DFT results

r²SCAN on PBEsol geometries run on WSi2 (I4/mmm, No. 139), random distribution of Si on the W sublattice, 12.2 defects per 100 lattice sites, i.e. 37% of the W sublattice (remark: the lattice partly rebuilt itself on relaxing) finished: approximate percentage of the projected density of states at EF on W atoms = 54 %, approximate percentage of the projected density of states at EF on Si atoms = 46 %
r²SCAN on PBEsol geometries run on TiSi2 (Cmcm, No. 63), random distribution of Si on the Ti sublattice, 12.1 defects per 100 lattice sites, i.e. 36% of the Ti sublattice (remark: the lattice partly rebuilt itself on relaxing; not fully relaxed) finished: approximate percentage of the projected density of states at EF on Ti atoms = 63 %, approximate percentage of the projected density of states at EF on Si atoms = 37 %
r²SCAN on PBEsol geometries run on Ti3Al (P6_3/mmc, No. 194), random distribution of Al on the Ti sublattice, 6.2 defects per 100 lattice sites, i.e. 8% of the Ti sublattice finished: approximate percentage of the projected density of states at EF on Ti atoms = 99 %, approximate percentage of the projected density of states at EF on Al atoms = 1 %
r²SCAN on PBEsol geometries run on Al3Zr (I4/mmm, No. 139), vacancies created by randomly removing Zr atoms, D0_23 structure, 5.8 defects per 100 lattice sites, i.e. 23% of the Zr sublattice finished: approximate percentage of the projected density of states at EF on Zr atoms = 63 %, approximate percentage of the projected density of states at EF on Al atoms = 37 %
r²SCAN on PBEsol geometries run on W (Im-3m, No. 229), random distribution of Al on the W sublattice, 6.0 defects per 100 lattice sites finished: approximate percentage of the projected density of states at EF on W atoms = 100 %, approximate percentage of the projected density of states at EF on Al atoms = 0.0 %
r²SCAN on PBEsol geometries run on TaN (Fm-3m, No. 225), random distribution of Si on the Ta sublattice, 2.9 defects per 100 lattice sites, i.e. 6% of the Ta sublattice (remark: the perfect host distorts too) finished: approximate percentage of the projected density of states at EF on Ta atoms = 87 %, approximate percentage of the projected density of states at EF on N atoms = 13 %, approximate percentage of the projected density of states at EF on Si atoms = 1 %
r²SCAN on PBEsol geometries run on WC (P-6m2, No. 187), vacancies created by randomly removing W atoms, 5.9 defects per 100 lattice sites, i.e. 12% of the W sublattice (remark: some light atoms bonded to each other) finished: approximate percentage of the projected density of states at EF on W atoms = 80 %, approximate percentage of the projected density of states at EF on C atoms = 20 %
r²SCAN on PBEsol geometries run on PdAl (P2_13, No. 198), random distribution of Al on the Pd sublattice, 6.2 defects per 100 lattice sites, i.e. 12% of the Pd sublattice finished: approximate percentage of the projected density of states at EF on Al atoms = 21 %, approximate percentage of the projected density of states at EF on Pd atoms = 79 %
r²SCAN on PBEsol geometries run on Rh (Fm-3m, No. 225), B atoms dispersed at random in the lattice interstices, 5.8 defects per 100 lattice sites finished: approximate percentage of the projected density of states at EF on Rh atoms = 100 %, approximate percentage of the projected density of states at EF on B atoms = 0.0 %
r²SCAN on PBEsol geometries run on CuAl (C2/m, No. 12), atomic site-swapping disorder, degree of long-range order η = 0.90, 1 for perfect order, 0 for a random alloy finished: approximate percentage of the projected density of states at EF on Al atoms = 26 %, approximate percentage of the projected density of states at EF on Cu atoms = 74 %
r²SCAN on PBEsol geometries run on NiSi (Pnma, No. 62), random distribution of Ge on the Si sublattice, 3.1 defects per 100 lattice sites, i.e. 6% of the Si sublattice finished: approximate percentage of the projected density of states at EF on Ni atoms = 80 %, approximate percentage of the projected density of states at EF on Si atoms = 18 %, approximate percentage of the projected density of states at EF on Ge atoms = 2 %
r²SCAN on PBEsol geometries run on TaSi2 (P6_222, No. 180), O atoms dispersed at random in the lattice interstices, 5.8 defects per 100 lattice sites (remark: the interstitials may not be on their most stable site) finished: approximate percentage of the projected density of states at EF on Ta atoms = 82 %, approximate percentage of the projected density of states at EF on Si atoms = 16 %, approximate percentage of the projected density of states at EF on O atoms = 2 %
r²SCAN on PBEsol geometries run on TiAl (P4/mmm, No. 123), atomic site-swapping disorder, degree of long-range order η = 0.75, 1 for perfect order, 0 for a random alloy finished: approximate percentage of the projected density of states at EF on Ti atoms = 97 %, approximate percentage of the projected density of states at EF on Al atoms = 3 %
r²SCAN on PBEsol geometries run on Ir (Fm-3m, No. 225), random distribution of P on the Ir sublattice, 12.0 defects per 100 lattice sites (remark: many defects may have changed form on relaxing; not fully relaxed) finished: approximate percentage of the projected density of states at EF on Ir atoms = 99 %, approximate percentage of the projected density of states at EF on P atoms = 1 %
r²SCAN on PBEsol geometries run on HfSi2 (Cmcm, No. 63), random distribution of Si on the Hf sublattice, 5.9 defects per 100 lattice sites, i.e. 18% of the Hf sublattice (remark: many defects may have changed form on relaxing) finished: approximate percentage of the projected density of states at EF on Hf atoms = 55 %, approximate percentage of the projected density of states at EF on Si atoms = 45 %
r²SCAN on PBEsol geometries run on Ta2N (P-3m1, No. 164), random distribution of Cl on the N sublattice, 6.1 defects per 100 lattice sites, i.e. 18% of the N sublattice (remark: many defects may have changed form on relaxing; not fully relaxed) finished: approximate percentage of the projected density of states at EF on Ta atoms = 95 %, approximate percentage of the projected density of states at EF on N atoms = 4 %, approximate percentage of the projected density of states at EF on Cl atoms = 1 %